Computed values

[r2SCAN on HSE06 geometries] α-alumina in R-3c, N-Zn pair (N(O)–Zn(Al)), charge -1, spin 1/2, about C1 symmetry, nucleus: Al with 5 O at 1.87 to 1.98 Å and 1 N at 1.88 Å, 1.88 Å from the atom with the most spin (remark: the isotropic part lacks core polarization): ²⁷Al Fermi contact coupling A_iso = -29.0 MHz, ²⁷Al anisotropic hyperfine constant b (A∥ = a + 2b) = 1.08 MHz
[rev-vdW-DF2//r2SCAN+rVV10] Ta(110) slab, initially bare, with O surface coverage of 6.5 atoms per square nanometre, removal of one surface atom as TaO2(g), surface area of 0.92 nm² per cell (remark: not checked against measurements; an upper bound): minimum removal energy over the sites sampled, any ligands coming from the surface = 8.80 eV
[optB88-vdW//rev-vdW-DF2] reaction Ru(acac)2(CO)* → Ru(acac)2* + CO* on Al/Ru-terminated RuAl(110), acac: acetylacetonate (remark: the same calculation in rev-vdW-DF2 missed its lab check; the barrier may be too low, as DFT didn't follow the whole path): E_a from the adsorbed reactant = 0.82 eV
[r2SCAN on HSE06 geometries] w-aluminum nitride, Ag replacing Al, charge -1, spin 1/2, about C3v symmetry, nucleus: N with 4 Al at 1.88 to 1.91 Å, 2.9 Å from the atom with the most spin, mean of 3 alike (remark: in a test radical the isotropic part was over 25% off the all-electron value): ¹⁴N isotropic hyperfine coupling constant = 2.97 MHz, nitrogen-14 anisotropic hyperfine parameter (A∥ − a)/2 = 1.16 MHz
[rev-vdW-DF2] reaction AlCl* → Al* + Cl* on Al/Rh-terminated RhAl(110) precovered with 8.9 O per nm², in-plane cell area 1.01 nm² (remark: this method missed its lab check on clean surfaces' barriers; the saddle has no imaginary mode on a rigid slab; the surface itself rearranges; the layer rearranges into a higher form than its reference, and a lower one may exist; may include a further rebuilding of the surface): change in transition-state energy from the clean surface, with both energies relative to the gas = -0.97 eV
[HSE06 on r2SCAN geometries] amorphous In-Ga-Zn-O (In:Ga:Zn = 1:4:1), Ga atom (bonded to 4 O at 1.80 to 1.88 Å), defect-free, melt-quenched sample 3 (remark: such values missed their lab check; a learned potential made the glass): gallium-71 quadrupolar coupling C_Q = -13.6 MHz
[r2SCAN+rVV10] wurtzite GaN (0001) slab model (space group P63mc, 10 cation layers, no substrate), 2×2 cell, 1 N³⁻ added on the positive face and 1 N³⁻ removed from the negative face per 35 Å² cell (remark: not checked against measurements): Δd_1,2/d_bulk (cation layers counted from the positive-polarization face) = 0.5 %, Δd_2,3/d_bulk (cation layers counted from the positive-polarization face) = 0.0 %, Δd_3,4/d_bulk (cation layers counted from the positive-polarization face) = -0.2 %, Δd_4,5/d_bulk (cation layers counted from the positive-polarization face) = -0.2 %, Δd_5,6/d_bulk (cation layers counted from the positive-polarization face) = -0.2 %, Δd_6,7/d_bulk (cation layers counted from the positive-polarization face) = -0.2 %
[harmonic transition-state theory on RPBE//rev-vdW-DF2] dissociation of adsorbed Ir(hfac)(CO)2 into adsorbed Ir(CF3C(O)CC(CF3)O)(CO)2 and adsorbed H on Ir(211) carrying 5.5 preadsorbed CH3 per nm², 1.82 nm² cell, hfac: hexafluoroacetylacetonate (remark: may be too fast, as any rise to the separated fragments isn't counted; the reactant is unbound in this method, so this means little): decadic logarithm of the forward rate coefficient in s⁻¹ at 200 °C = 9.5, decadic logarithm of the forward rate coefficient in s⁻¹ at 300 °C = 10.2, decadic logarithm of the forward rate coefficient in s⁻¹ at 400 °C = 10.7
[r2SCAN+rVV10] single manganese atom on the (0001) face of hafnium (remark: this method missed its lab check on barriers; the adatom is metastable, as it's lower once it enters or rearranges the surface; the slab's magnetism may be an artefact): lowest-barrier direction's hop activation energy = 0.122 eV
[LAK ΔSCF on r2SCAN geometries] amorphous In-Ga-Zn-O (In:Ga:Zn = 3:1:2), O atom (of a hydroxyl; neighbours In at 2.08 Å (which has 6 O), In at 2.13 Å (6 O), Zn at 2.15 Å (5 O); H at 1.005 Å; 1.01 Å from the defect) at interstitial H (charge +1; as a hydroxyl; nearest metals In at 2.5 Å, Ga at 2.5 Å, In at 2.6 Å, In at 2.7 Å and Zn at 2.8 Å) (remark: a learned potential made the glass; without the cell's charged background, about 0.2 eV higher per unit of positive charge): core-electron binding energy shift ΔCEBE of O 1s from the O mean in the defect-free film = 1.28 eV
[transition-state theory on HSE06-D3(BJ)//r2SCAN+rVV10 with a ωB97M-V cluster correction] Ge(111) surface with each topmost Ge atom bonded to one H atom, etch step (*Ge)2Ge(OH)2 + HF(g) → (*Ge)GeF(OH)2 + *GeH (HF breaking the Ge-Ge back bond; once the site has reacted with 1 H2O), simulation cell of 1.25 nm² (remark: r2SCAN+rVV10 missed its lab check on barriers; a higher saddle may lie on the way): log10 of the elementary-step rate per free surface site in s⁻¹ from the gas at p = 1 Torr and T = 25 °C = -20.1, log10 of the elementary-step rate per free surface site in s⁻¹ from the gas at p = 1 Torr and T = 250 °C = -10.4, log10 of the elementary-step rate per free surface site in s⁻¹ from the gas at p = 1 Torr and T = 600 °C = -5.1, log10(k/s⁻¹) for barrier crossing from the adsorbed state at 25 °C = -18.3, log10(k/s⁻¹) for barrier crossing from the adsorbed state at 250 °C = -4.9, log10(k/s⁻¹) for barrier crossing from the adsorbed state at 600 °C = 2.3
[rev-vdW-DF2] vanadium on Mo's site in free-standing monolayer MoSi2N4 (remark: not checked against measurements): E_f (q = 0) relative to bcc V and bcc Mo = -0.01 eV